DFT results

crystal & symmetry & theory & direction-averaged hole mass m$_h$ (harmonic mean) [m_e] & highest Γ-point phonon frequency of the simulation cell [cm⁻¹] & mixing energy relative to ScAlWO$_6$ and ScGaWO$_6$ in the P$\bar{3}$1c structure [meV/atom] \\
\hline
Sc2AlGaW2O12 & P-3 & r2SCAN & 1.060 & 827.5 & -0.714 \\